First-principles data

According to r2SCAN, the (0001) face of ScS (scandium sulfide) (P6$_3$/mmc) (terminated by half a plane of S, with Sc beneath) has a γ$_{surf}$ of 1.31 J m-2.

At the r2SCAN level, the (110) face of Ba$_3$Ti$_2$O$_7$ (barium titanium oxide) (Fmm2) (terminated by half a plane of O, with BaO, half a plane of O and Ti beneath) shows a γ$_{surf}$ of 1.04 J m-2.

At the r2SCAN level, a (010)-oriented Sr$_2$YSbO$_6$ surface (P2$_1$/c) (O-terminated, with O and SrO beneath) shows a γ$_{surf}$ of 1.39 J m-2.

According to r2SCAN, a (0001)-oriented intermetallic BaLaPt$_2$Zn$_2$ surface (P$\bar{3}$m1) (terminated by half a plane of Ba, with Zn beneath) has a γ$_{surf}$ of 0.76 J m-2.

According to r2SCAN+U, the (113) face of BiMnVO$_5$ (bismuth manganese vanadium oxide) (P$\bar{1}$) (terminated by Bi$_{0.5}$O (out of BiMnVO$_5$), with half a plane of BiMnVO$_5$, Bi$_{0.5}$MnVO$_4$ (out of BiMnVO$_5$) and BiMnVO$_5$ beneath) has a γ$_{surf}$ of 0.72 J m-2.

According to r2SCAN, the (10$\bar{1}$0) face of FeTa$_3$S$_6$ (iron tantalum sulfide) (P6$_3$22) (terminated by half a plane of Ta$_2$S$_4$, with FeTa$_2$S$_4$ beneath) has a γ$_{surf}$ of 1.43 J m-2.

At the r2SCAN level, the (10$\bar{1}$) face of BaMo$_3$O$_{10}$ (barium molybdenum oxide) (P2$_1$/c) (terminated by 2 O, with O, Mo, MoO, O, half a plane of O, Ba, O, Mo, 2 O, O, 2 O, O and Mo, pattern: 1 of 2 that end so beneath) shows a γ$_{surf}$ of 0.35 J m-2.

According to r2SCAN, the (001) face of Ag$_5$InF$_8$ (silver indium fluoride) (C2/m) (terminated by half a plane of Ag, with F beneath) has a γ$_{surf}$ of 0.35 J m-2.